Computed values

formula, space group, case, observed, method, remark, net moment [μB/atom]
trigonal barium iridium platinum oxide (BaIrPtO6), #149, -, -, OFR2, -, 0.31
rhombohedral Co-Ag-Al compound Co2AgAl4(11-20) surface, #166, t_film = 4.2 Å, -, GGA-PBEsol, -, 0.27
orthorhombic barium cobaltate(100) surface, #63, t_film = 8.5 Å, -, r²SCAN+rVV10, doubtful: the smearing may have much effect on the result, 0.58
monoclinic Fe-Co-Pt compound FeCoPt2(010) surface, #8, t_film = 5.4 Å, -, vdW-DF-cx, -, 1.42
Heusler MnFe2Al, Fm-3m, "(110) surface, 7.9 Å film", -, GGA-PBEsol, not the ground state, 0.86
ZrMnPt2, I-4m2, "(100) surface, 7.8 Å film", -, HSE06 hybrid DFT, -, 1.16
cubic cobalt metal, #225, -, "saturation moment per atom 1.7 μB (fcc, bulk phase value)", GGA-PBEsol, -, 1.61
Pd-Ni compound PdNi, -, "slab cut parallel to the (11-20) plane, ca. 8 Å thick, outermost palladium exchanged for ruthenium", -, r2SCAN meta-GGA, -, 0.97
Y3Au2Zn3, -, "(010) film, about 10 Å thick (on the ordered crystal's own axes), with Gd for the outermost Y", -, r2SCAN meta-GGA, -, 1.01
GdAuSn, P63mc, -, -, HSE06 hybrid DFT, -, 2.34
monoclinic V-Mn-Pd compound V2MnPd8(100) surface, #12, t_film = 13.2 Å, -, HSE06 hybrid DFT, -, 0.88
monoclinic Co-Pd-Ni compound CoPdNi(001) surface, #12, t_film = 10.1 Å, -, HSE06 hybrid DFT, -, 1.13